Calculated properties

When Zr2ScK3S6 (#12) is calculated with DFT (r2SCAN), the 400–700 nm absorption cross section per volume of a sphere in water in the small-particle limit is 3.2 μm²/μm³ and the 700–1350 nm absorption cross section per volume of a sphere in water in the small-particle limit is 17 μm²/μm³.
We ran DFT (r2SCAN) on Pu5Pt3 (P63/mcm) and found that its 400–700 nm absorption cross section per volume of a sphere in water in the small-particle limit is 15 μm²/μm³ and its 700–1350 nm absorption cross section per volume of a sphere in water in the small-particle limit is 4.2 μm²/μm³.
We ran DFT (r2SCAN) on Mo2WTa (#123) and found that its 400–700 nm absorption cross section per volume of a sphere in water in the small-particle limit is 11 μm²/μm³ and its 700–1350 nm absorption cross section per volume of a sphere in water in the small-particle limit is 4.1 μm²/μm³.
When InY2Se (#166) is calculated with r2SCAN+rVV10, the 400–700 nm absorption cross section per volume of a sphere in water in the small-particle limit is 26 μm²/μm³ and the 700–1350 nm absorption cross section per volume of a sphere in water in the small-particle limit is 5.6 μm²/μm³.
We ran DFT (r2SCAN) on PbZn5La2 (#63) and found that its 400–700 nm absorption cross section per volume of a sphere in water in the small-particle limit is 14 μm²/μm³ and its 700–1350 nm absorption cross section per volume of a sphere in water in the small-particle limit is 5.0 μm²/μm³.
We ran DFT (r2SCAN) on Nb12P7 (#174) and found that its 400–700 nm absorption cross section per volume of a sphere in water in the small-particle limit is 11 μm²/μm³ and its 700–1350 nm absorption cross section per volume of a sphere in water in the small-particle limit is 3.3 μm²/μm³.
We ran DFT (r2SCAN) on Ir4LaBaGe4 (#123) and found that its 400–700 nm absorption cross section per volume of a sphere in water in the small-particle limit is 15 μm²/μm³ and its 700–1350 nm absorption cross section per volume of a sphere in water in the small-particle limit is 6.3 μm²/μm³.
When La4Bi2Te (I-42d) is calculated with r2SCAN+rVV10, the 400–700 nm absorption cross section per volume of a sphere in water in the small-particle limit is 14 μm²/μm³ and the 700–1350 nm absorption cross section per volume of a sphere in water in the small-particle limit is 12 μm²/μm³.
When Sn8MgLa2 (#123) is calculated with DFT (r2SCAN), the 400–700 nm absorption cross section per volume of a sphere in water in the small-particle limit is 14 μm²/μm³ and the 700–1350 nm absorption cross section per volume of a sphere in water in the small-particle limit is 2.6 μm²/μm³.
When ordered CaZn2Ge0.5Si1.5 (#115) is calculated with DFT (r2SCAN), the 400–700 nm absorption cross section per volume of a sphere in water in the small-particle limit is 9.6 μm²/μm³ and the 700–1350 nm absorption cross section per volume of a sphere in water in the small-particle limit is 6.6 μm²/μm³.
We ran DFT (r2SCAN) on CuNi5Sb2 (#139) and found that its 400–700 nm absorption cross section per volume of a sphere in water in the small-particle limit is 20 μm²/μm³ and its 700–1350 nm absorption cross section per volume of a sphere in water in the small-particle limit is 4.7 μm²/μm³.
When Au8Ag4Si (#25) is calculated with DFT (r2SCAN), the 400–700 nm absorption cross section per volume of a sphere in water in the small-particle limit is 31 μm²/μm³ and the 700–1350 nm absorption cross section per volume of a sphere in water in the small-particle limit is 2.1 μm²/μm³.
We ran DFT (r2SCAN) on BaIn2Sn3 (P6/mmm) and found that its 400–700 nm absorption cross section per volume of a sphere in water in the small-particle limit is 13 μm²/μm³ and its 700–1350 nm absorption cross section per volume of a sphere in water in the small-particle limit is 2.6 μm²/μm³.
When GaZnMgBa (#160) is calculated with DFT (r2SCAN), the 400–700 nm absorption cross section per volume of a sphere in water in the small-particle limit is 17 μm²/μm³ and the 700–1350 nm absorption cross section per volume of a sphere in water in the small-particle limit is 6.9 μm²/μm³.
We ran DFT (r2SCAN) on CuRhNiSc (#47) and found that its 400–700 nm absorption cross section per volume of a sphere in water in the small-particle limit is 10 μm²/μm³ and its 700–1350 nm absorption cross section per volume of a sphere in water in the small-particle limit is 4.0 μm²/μm³.
When Y2In2Al (P4/mbm) is calculated with DFT (r2SCAN), the 400–700 nm absorption cross section per volume of a sphere in water in the small-particle limit is 15 μm²/μm³ and the 700–1350 nm absorption cross section per volume of a sphere in water in the small-particle limit is 5.6 μm²/μm³.
We ran DFT (r2SCAN) on NiYGe (#62) and found that its 400–700 nm absorption cross section per volume of a sphere in water in the small-particle limit is 15 μm²/μm³ and its 700–1350 nm absorption cross section per volume of a sphere in water in the small-particle limit is 7.3 μm²/μm³.
When Ge2AsTe3 (#71) is calculated with r2SCAN+rVV10, the 400–700 nm absorption cross section per volume of a sphere in water in the small-particle limit is 5.4 μm²/μm³ and the 700–1350 nm absorption cross section per volume of a sphere in water in the small-particle limit is 1.3 μm²/μm³.
We ran DFT (r2SCAN) on PtGa (P213) and found that its 400–700 nm absorption cross section per volume of a sphere in water in the small-particle limit is 11 μm²/μm³ and its 700–1350 nm absorption cross section per volume of a sphere in water in the small-particle limit is 4.0 μm²/μm³.
We ran DFT (r2SCAN) on Ag2Ca5Ge (#140) and found that its 400–700 nm absorption cross section per volume of a sphere in water in the small-particle limit is 33 μm²/μm³ and its 700–1350 nm absorption cross section per volume of a sphere in water in the small-particle limit is 7.9 μm²/μm³.
We ran DFT (r2SCAN) on AuPdCa2 (#11) and found that its 400–700 nm absorption cross section per volume of a sphere in water in the small-particle limit is 26 μm²/μm³ and its 700–1350 nm absorption cross section per volume of a sphere in water in the small-particle limit is 8.0 μm²/μm³.
We ran DFT (r2SCAN) on In7Ir5 (#107) and found that its 400–700 nm absorption cross section per volume of a sphere in water in the small-particle limit is 19 μm²/μm³ and its 700–1350 nm absorption cross section per volume of a sphere in water in the small-particle limit is 5.3 μm²/μm³.
We ran DFT (r2SCAN) on Ga2Ir2Y (#139) and found that its 400–700 nm absorption cross section per volume of a sphere in water in the small-particle limit is 18 μm²/μm³ and its 700–1350 nm absorption cross section per volume of a sphere in water in the small-particle limit is 6.8 μm²/μm³.
We ran r2SCAN+rVV10 on La4GeTe3 (#65) and found that its 400–700 nm absorption cross section per volume of a sphere in water in the small-particle limit is 14 μm²/μm³ and its 700–1350 nm absorption cross section per volume of a sphere in water in the small-particle limit is 14 μm²/μm³.
We ran DFT (r2SCAN) on Pt2Pd3Mo2 (#12) and found that its 400–700 nm absorption cross section per volume of a sphere in water in the small-particle limit is 8.5 μm²/μm³ and its 700–1350 nm absorption cross section per volume of a sphere in water in the small-particle limit is 2.7 μm²/μm³.
When Ni3Zr7 (#186) is calculated with DFT (r2SCAN), the 400–700 nm absorption cross section per volume of a sphere in water in the small-particle limit is 15 μm²/μm³ and the 700–1350 nm absorption cross section per volume of a sphere in water in the small-particle limit is 4.3 μm²/μm³.
We ran DFT (r2SCAN) on Y2AgIn8 (P4/mmm) and found that its 400–700 nm absorption cross section per volume of a sphere in water in the small-particle limit is 12 μm²/μm³ and its 700–1350 nm absorption cross section per volume of a sphere in water in the small-particle limit is 3.4 μm²/μm³.
We ran DFT (r2SCAN) on ZrSc6S8 (#225) and found that its 400–700 nm absorption cross section per volume of a sphere in water in the small-particle limit is 34 μm²/μm³ and its 700–1350 nm absorption cross section per volume of a sphere in water in the small-particle limit is 12 μm²/μm³.
We ran DFT (r2SCAN) on FeWTa2 (#225) and found that its 400–700 nm absorption cross section per volume of a sphere in water in the small-particle limit is 9.7 μm²/μm³ and its 700–1350 nm absorption cross section per volume of a sphere in water in the small-particle limit is 3.2 μm²/μm³.
We ran DFT (r2SCAN) on SnPdIrZr (#216) and found that its 400–700 nm absorption cross section per volume of a sphere in water in the small-particle limit is 12 μm²/μm³ and its 700–1350 nm absorption cross section per volume of a sphere in water in the small-particle limit is 6.8 μm²/μm³.
We ran DFT (r2SCAN) on SnRhRuFe (#216) and found that its 400–700 nm absorption cross section per volume of a sphere in water in the small-particle limit is 11 μm²/μm³ and its 700–1350 nm absorption cross section per volume of a sphere in water in the small-particle limit is 3.6 μm²/μm³.
When In2Pt8As (#123) is calculated with DFT (r2SCAN), the 400–700 nm absorption cross section per volume of a sphere in water in the small-particle limit is 12 μm²/μm³ and the 700–1350 nm absorption cross section per volume of a sphere in water in the small-particle limit is 2.5 μm²/μm³.